[r2SCAN] BaCuSi2P3 (P2_1/m): fixed-lattice el-ph contribution to dE_g/dT at 300 K = -0.29 meV/K, constant-volume zero-point band-gap renormalisation = -71 meV, electron-phonon renormalization of the band gap at 300 K (fixed lattice) = -130 meV
[r2SCAN] ZnBe3O4 (I-42m): maximum polar-mode LO frequency ωLO = 973 cm-1
[r²SCAN+U] CaMn(CO3)2 (R-3), at 300 K: 100 × F_cubic/F_harmonic at classical thermal displacements = 13, four-phonon percentage of the total scattering rate of heat-carrying phonons = 19, off-diagonal contribution to lattice thermal conductivity in percent = 9
[r2SCAN] La2CuZnAs2O2 (P-4m2), at 600 K: wavenumber below which modes carry 50% of the heat in a polycrystal with 100 nm grains = 78 cm-1, wavenumber below which modes carry 90% of the heat in a polycrystal with 100 nm grains = 391 cm-1
[r²SCAN+U] SrV2O(PO4)2 (Pnma), at 300 K: lattice thermal conductivity κL = 1.6 W/(m K), isotope-pure lattice thermal conductivity (LTC) = 1.6 W/(m K), lattice thermal conductivity at a grain size of 100 nm = 1.5 W/(m K), lattice thermal diffusivity αL = 0.72 mm²/s, volumetric heat capacity at constant volume = 2.22 MJ/(m³ K), Cv-weighted anharmonic phonon linewidth as % of frequency = 3.8
[r²SCAN + SOC] CsGa7 (R-3m) (remark: The undoped crystal's own electrons and holes change the coefficient by 10 μV/K or more up to 10²⁰ per cm³ at 300 K, up to 10²⁰ at 600 K and up to 10²⁰ at 900 K, and the second set's often at heavier doping and lower temperature too. Those values, of which some even have their sign reversed, hang on the overlap, and on giving electrons and holes the same relaxation time. r2SCAN can close a real gap. HSE06 gives these bands no gap): undoped Seebeck coefficient α at 300 K (scattering rate ∝ DOS) = 44 uV/K, undoped Seebeck coefficient α at 600 K (scattering rate ∝ DOS) = 106 uV/K, undoped Seebeck coefficient α at 900 K (scattering rate ∝ DOS) = 104 uV/K
[HSE06 + SOC] gamma′-gallium(II) selenide (R-3m), p-type carriers: Seebeck coefficient S at T = 600 K and doping concentration 1e+18 cm⁻³ = 516 uV/K, Seebeck coefficient S at T = 600 K and doping concentration 1e+19 cm⁻³ = 320 uV/K, Seebeck coefficient S at T = 600 K and doping concentration 1e+20 cm⁻³ = 143 uV/K, Seebeck coefficient S at T = 600 K and doping concentration 1e+21 cm⁻³ = 38 uV/K
[HSE06 + SOC] AsSe2 (C2/m), electrons in the conduction band: highest power factor normalised by the relaxation time at 300 K = 5.8 ×10¹⁰ W/(m K² s), highest power factor normalised by the relaxation time at 600 K = 19 ×10¹⁰ W/(m K² s), highest power factor normalised by the relaxation time at 900 K = 35 ×10¹⁰ W/(m K² s)